DFT results

HSE06 hybrid DFT run on BaSr3CdZn3Sn19 (space group R3m) finished: theoretical direct gap E_g^dir = 0.15 eV
HSE06 hybrid DFT run on ZnAl₂GeN₄ (space group I-42m) finished: theoretical direct gap E_g^dir = 4.25 eV, mass density = 4.75 g/cm^3, decomposition energy ΔE_d (compound minus competing phases) = 13 meV atom⁻¹